First-principles data

formula & case & method & remark & result \\
\hline
Pca2_1 ZrO2 (011) slab in vacuum (8 cation layers) & polar axis c, 1×2 cell, with 1 × (O²⁻ added on the positive face and O²⁻ taken off on the negative face) per 76 Å² cell & r2SCAN+rVV10 & not checked against measurements & relative change in interlayer spacing from the bulk value for cation layers 1 and 2 (layer 1 at the positive face of the polarisation) -16.7 %; relative change in interlayer spacing from the bulk value for cation layers 2 and 3 (layer 1 at the positive face of the polarisation) 5.1 %; relative change in interlayer spacing from the bulk value for cation layers 3 and 4 (layer 1 at the positive face of the polarisation) -3.1 %; relative change in interlayer spacing from the bulk value for cation layers 4 and 5 (layer 1 at the positive face of the polarisation) 1.5 %; relative change in interlayer spacing from the bulk value for cation layers 5 and 6 (layer 1 at the positive face of the polarisation) -2.0 %; relative change in interlayer spacing from the bulk value for cation layers 6 and 7 (layer 1 at the positive face of the polarisation) 5.3 % \\
unsupported (100) nanosheet comprising 3 cationic layers of m-Hf0.5Zr0.5O2 (P21/c) & Hf and Zr in alternate planes, bare & r2SCAN+rVV10 & this method missed its lab check; it may have no barrier to the lower form; only metastable & deviation of the cation interplanar spacing d_1,2 from its bulk value (planes indexed from the higher-vacuum-level surface) -0.7 %; deviation of the cation interplanar spacing d_2,3 from its bulk value (planes indexed from the higher-vacuum-level surface) -3.6 % \\